ZrRhAl5 [P4/mmm, tetragonal] was studied in SCAN (remark: doubtful: it includes the strain energy of another functional's geometry), where its energy of formation equals -0.73 eV per atom.
Within RPA@r²SCAN, Ti2CSb [P63/mmc, hexagonal] is found to have an energy of formation of -0.76 eV per atom.
zinc silicon diphosphide [Aem2, orthorhombic] was studied in PET-OMat-S (machine-learned potential), where its energy of formation equals -0.29 eV per atom. Experiment gives ZnSiP2 (I-42d) a formation enthalpy of -123.9 kJ/mol.
Within RPA@r²SCAN, HfSnPtSe6 [P3m1, trigonal] is found to have an energy of formation of -0.77 eV per atom.